First-principles data

Calculations on the gas-phase reaction HfCl3I → HfCl3 + I with PBE0-D3(BJ) yield a Hf-I distance to the leaving ligand in the reactant of 2.671 Å, a total Wiberg-Mayer bond order to the leaving ligand of 1.16, a relaxed force constant of the bond that breaks of 180 N/m, a Bader charge on the leaving ligand in the reactant of -0.52 e and an electronic dissociation energy to unrelaxed fragments of 409 kJ/mol.